{"formula": "V5WRu4", "sg": "P4/mmm", "xc": "r2SCAN", "formation energy [eV/atom]": -0.28}
{"formula": "Hf3Zr3PtCu", "sg": "R3", "xc": "r2SCAN", "calculated band gap [eV]": 0.00}
{"formula": "HfVPt2Se8", "sg": "#10", "case": "NM calculation", "xc": "HSE06+D3(BJ)", "remark": "doubtful: it includes the strain energy of another functional's geometry", "energy relative to the ferromagnetic start [meV per V atom]": 884.7}
{"formula": "CaV2O6", "sg": "#12", "case": "-0.5% [010] uniaxial strain", "xc": "r2SCAN", "volume [Å³/atom]": 14.2}
{"formula": "Al3N2As", "sg": "#119", "case": "biaxial ε_∥ = +0.75%, (001) plane", "xc": "PET-OMAD-S (machine-learned potential)", "lowest optical phonon at the zone centre (negative if imaginary) [cm⁻¹]": 143.7}
{"formula": "Hf2ZrSn2Se10", "sg": "P-3m1", "case": "+2% biaxial strain in the (0001) plane", "xc": "rev-vdW-DF2", "calculated smallest direct gap [eV]": 0.870}
{"formula": "PbZn2O3", "sg": "#71", "xc": "TASK", "electron effective mass [m_e]": 0.83}
{"formula": "CuGa2Te4", "sg": "#111", "xc": "PBEsol", "bulk modulus [GPa]": 39}
{"formula": "CdSnZnSe3", "sg": "#156", "xc": "PET-OMat-S (machine-learned potential)", "lowest optical phonon at the zone centre (negative if imaginary) [cm⁻¹]": -34.91}
{"formula": "Sr3CoPtO6", "sg": "R-3c", "xc": "r2SCAN", "remark": "doubtful: it includes the strain energy of another functional's geometry", "formation energy [eV/atom]": -2.15}
{"formula": "Ti2Se3", "sg": "#166", "case": "+2% [11-20] uniaxial strain", "xc": "GFN1-xTB (tight binding)", "volume [Å³/atom]": 20.2}
{"formula": "InF3", "sg": "#167", "xc": "GW (G₀W₀@PBE)", "calculated band gap [eV]": 7.45, "measured": "band gap = 8.2 eV"}